Q: What does GGA-PBEsol give for TiTaWPt [F-43m] (remark: without LO-TO splitting)?
A: The highest-frequency Γ mode without LO–TO splitting is 235 cm⁻¹.

Q: What does GGA-PBEsol give for tetragonal MoIrZn [P4mm]?
A: The ab-plane ρ × λ is 9.273 10⁻¹⁶ Ω m², the c-axis resistivity–mean free path product is 27.77 10⁻¹⁶ Ω m², the Poisson's ratio (Hill) is 0.261, the isotropic aggregate VP is 5.253 km s⁻¹, the aggregate shear-wave velocity VS is 2.985 km s⁻¹ and the θD^el is 408.0 K.

Task: estimate the GFN1-xTB (tight binding) result for InGa2AlP4 [P-42m] (+1% biaxial strain in the (001) plane).
Answer: atomic volume 23 A^3/atom

Task: estimate the GGA-PBEsol result for monoclinic Li3SbSe3S [Cm].
Answer: formation energy per atom -0.8 eV/atom

Q: What does GGA-PBEsol give for tetragonal ScHfV2P2 [I4mm]?
A: The lowest q = 0 optical phonon frequency ν_opt (minus sign if imaginary) is 149.8 cm⁻¹.

Task: estimate the GGA-PBEsol result for rhombohedral ThCdNAs [R-3m] (uniaxial [11-20] strain of +1.5%).
Answer: energy difference ΔE with respect to the unstrained lattice 1.765 meV atom⁻¹ and uniaxial stress σ (positive in tension) 1.865 GPa

Task: estimate the revPBE0 result for rhombohedral SrCaBi2O6 [R3] ((10-10) biaxial strain, ε = -0.75%).
Answer: calculated bandgap 4.2 eV

Q: What does DFT-LDA give for tetragonal CuHg2GaTe4 [I-42m]?
A: The elastic tensor component C44 is 27.72 GPa, the Poisson's ratio (Hill) is 0.332, the isotropic aggregate VP is 3.305 km s⁻¹, the aggregate shear-wave velocity VS is 1.656 km s⁻¹ and the θD^el is 178.0 K.